Simulation summary

LaMnInTe3 (Cmcm)
functional: HSE06 hybrid DFT
theoretical band gap: 1.47 eV

orthorhombic Ga$_{4}$Zn$_{4}$Sr$_{3}$ (#71)
functional: r2SCAN meta-GGA
average net Bader charge per Sr atom: 1.36 e
average net Bader charge per Zn atom: -0.34 e
average net Bader charge per Ga atom: -0.68 e